DFT results

1. WCr3O12 [Pm, monoclinic]: r²SCAN+rVV10 calculated band gap 1.23 eV
2. Ge6SSe2Te3 [C2/m, monoclinic], at 3 GPa: PET-OMat-S (machine-learned potential) volume per atom 23.1 Å³/atom
3. Cd2SeTe [P3m1, trigonal]: PBE+D3 (remark: doubtful: it includes the strain energy of another functional's geometry) ΔE relative to Pmc21 7.59 meV atom⁻¹
4. InGaZnO4 [R3m, rhombohedral]: HSEsol calculated direct band gap 2.883 eV; vs measured: InGaZnO4 (R-3m): band gap 3.5 eV (single crystal)
5. Ga4TeSe3 [P3m1, trigonal], at 1 GPa: PBE+D3(BJ) lattice parameter a 3.834 angstrom, cell length c 31.57 angstrom, density 5.316 g/cm³, average nearest-neighbor distance 2.481 angstrom, shortest center-to-vertex distance in the Se coordination polyhedron 2.492 angstrom, longest Se bond length in the first coordination shell 2.497 angstrom
6. Ga2AlP3 [C2221, orthorhombic]: DFT-PBEsol calculated band gap 1.55 eV
7. tetragonal BaC2 [I4/mmm]: GW (G0W0@PBE) calculated direct band gap 4.177 eV
8. GeSiCSn [Cm, monoclinic], at 20 GPa: DFT-PBEsol calculated band gap 0.00 eV